r²SCAN+rVV10 predicts that the band of the bend of CH bonded to two C and Ru (mixed with the skeletal bend at CH bonded to two C and Ru; the 6th highest in wavenumber of 6 such; 5 modes per cell) at the reacting site after the step O-H* + RuCpEt(CO)2 → O-Ru(C5H5)(CO)2* + C2H6 on OH-terminated α-cristobalite SiO2(101) with 4.9 single Si-OH groups per nm² (lateral cell size 1.6 nm²) (remark: such values missed their lab check in r2SCAN+rVV10; the product may have lower forms) has a harmonic wavenumber of the band's lowest mode of 824 cm-1 and a harmonic wavenumber of the band's highest mode of 876 cm-1.